DFT results

tetragonal (P42/nmc) HfO2 with La on 6.25% of the cation sites and Ta on 6.25% of the cation sites, clamped to the polar phase's (001) plane at -2% biaxial strain, in its own lowest orientation, one quasi-random Hf28La2Ta2O64 cell / r2SCAN+rVV10 (remark: not checked against measurements; the tetragonal cell is distorted, and is tetragonal only on average) / pseudocubic lattice parameter, shortest axis: 4.957 Å / intermediate-length cell edge in the pseudocubic setting: 5.150 Å / longest pseudocubic lattice parameter: 5.295 Å
antipolar orthorhombic (Pbca) ZrO₂ doped with 6.25 cat.% Sc, charge-compensated by oxygen vacancies on 1.56% of the O sites, clamped to the polar phase's (111) plane at -1% biaxial strain, in its own lowest orientation, one quasi-random Zr30Sc2O63 cell / DFT (LDA) (remark: not checked against measurements) / pseudocubic lattice parameter, shortest axis: 4.970 Å / intermediate-length cell edge in the pseudocubic setting: 5.033 Å / longest pseudocubic lattice parameter: 5.178 Å
monoclinic P21/c Hf₀.₅Zr₀.₅O₂ doped with 3.12% Ge on the cation sites, stress-free, one quasi-random Zr16Hf15GeO64 cell / DFT-HSE06 (remark: not checked against measurements) / pseudocubic lattice parameter, shortest axis: 5.129 Å / intermediate-length cell edge in the pseudocubic setting: 5.162 Å / longest pseudocubic lattice parameter: 5.327 Å
P42/nmc tetragonal Hf₀.₅Zr₀.₅O₂, Gd on 6.25% of cation sites, compensating O vacancies on 1.56% of O sites, clamped to the polar phase's (001) plane at +1% biaxial strain, in its own lowest orientation, one quasi-random Hf15Zr15Gd2O63 cell / DFT-r2SCAN (remark: not checked against measurements; the tetragonal cell is distorted, and is tetragonal only on average) / pseudocubic lattice parameter, shortest axis: 5.098 Å / intermediate-length cell edge in the pseudocubic setting: 5.121 Å / longest pseudocubic lattice parameter: 5.337 Å
N-doped m-HfO₂ (P21/c), 3.12% of anion sites substituted, with 1.56% compensating O vacancies, clamped to the polar phase's (001) plane at +2% biaxial strain, in its own lowest orientation, Hf32O61N2 cell / DFT-r2SCAN (remark: not checked against measurements) / pseudocubic lattice parameter, shortest axis: 5.133 Å / intermediate-length cell edge in the pseudocubic setting: 5.134 Å / longest pseudocubic lattice parameter: 5.347 Å
monoclinic (P21/c) ZrO₂ with La on 6.25% and Ti on 3.12% of cation sites and compensating vacancies on 1.56% of O sites, stress-free, one quasi-random Zr29La2TiO63 cell / DFT-HSE06 (remark: not checked against measurements) / pseudocubic lattice parameter, shortest axis: 5.195 Å / intermediate-length cell edge in the pseudocubic setting: 5.218 Å / longest pseudocubic lattice parameter: 5.345 Å
P42/nmc tetragonal Hf₀.₅Zr₀.₅O₂, La on 18.8% of cation sites, compensating O vacancies on 4.69% of O sites, stress-free, one quasi-random Hf13Zr13La6O61 cell / DFT (LDA) (remark: not checked against measurements; the tetragonal cell is distorted, and is tetragonal only on average; nearer to cubic than to tetragonal) / pseudocubic lattice parameter, shortest axis: 5.127 Å / intermediate-length cell edge in the pseudocubic setting: 5.140 Å / longest pseudocubic lattice parameter: 5.150 Å
tetragonal (P42/nmc) Hf0.5Zr0.5O2 with Al on 12.5% of the cation sites, Ge on 6.25% of the cation sites and compensating vacancies on 3.12% of the O sites, stress-free, one quasi-random Hf13Zr13Al4Ge2O62 cell / r2SCAN+rVV10 (remark: not checked against measurements; the tetragonal cell is distorted, and is tetragonal only on average) / pseudocubic lattice parameter, shortest axis: 5.018 Å / intermediate-length cell edge in the pseudocubic setting: 5.021 Å / longest pseudocubic lattice parameter: 5.179 Å
P42/nmc tetragonal HfO₂, Pr on 12.5% of cation sites, compensating O vacancies on 3.12% of O sites, stress-free, one quasi-random Hf28Pr4O62 cell / DFT (LDA) (remark: not checked against measurements) / pseudocubic lattice parameter, shortest axis: 5.072 Å / intermediate-length cell edge in the pseudocubic setting: 5.076 Å / longest pseudocubic lattice parameter: 5.107 Å
Sc-doped monoclinic Hf₀.₅Zr₀.₅O₂ (P21/c) with Sc on 6.25% of cation sites and charge-compensating vacancies on 1.56% of O sites, clamped to the polar phase's (001) plane at -1% biaxial strain, in its own lowest orientation, one quasi-random Hf15Zr15Sc2O63 cell / DFT-PBEsol (remark: not checked against measurements) / pseudocubic lattice parameter, shortest axis: 4.984 Å / intermediate-length cell edge in the pseudocubic setting: 5.181 Å / longest pseudocubic lattice parameter: 5.319 Å
Pbcn-phase HfO₂ with Ce substituting 12.5% of the cations, stress-free, one quasi-random Hf28Ce4O64 cell / DFT-r2SCAN / pseudocubic lattice parameter, shortest axis: 4.983 Å / intermediate-length cell edge in the pseudocubic setting: 5.255 Å / longest pseudocubic lattice parameter: 5.725 Å
ZrO₂ (polar orthorhombic Pca2₁) doped with Ca on 3.12% of the cation sublattice and charge-balanced by vacancies on 1.56% of O sites, clamped to the polar phase's (111) plane at -3% biaxial strain, in its own lowest orientation, one quasi-random Zr31CaO63 cell / DFT-r2SCAN (remark: not checked against measurements) / pseudocubic lattice parameter, shortest axis: 5.042 Å / intermediate-length cell edge in the pseudocubic setting: 5.066 Å / longest pseudocubic lattice parameter: 5.222 Å